Computed values

| formula | case | theory | remark | transition-state energy (relative to the separated reactants) [eV] | activation barrier (from the adsorbed state) [eV] | shift of the transition-state energy by the inhibitor (inhibited less uninhibited surface, each at its best site) [eV] |
|---|---|---|---|---|---|---|
| hydroxylated m-ZrO2(-111) with 4.5 bridging OH/nm² | reaction Ru(tmm)(CO)3 → Ru(tmm)(CO)2* + CO (Ru(tmm)(CO)3 = tricarbonyl(trimethylenemethane)ruthenium) at a full inhibitor layer of aniline (bound by aniline + OH* → C6H6N* + H2O; 2.3 per nm²), less one molecule per cell,, 1.33 nm² periodic slab model | r2SCAN+rVV10 | not checked against measurements; an unconfirmed saddle | 0.88 | 1.86 | 0.18 |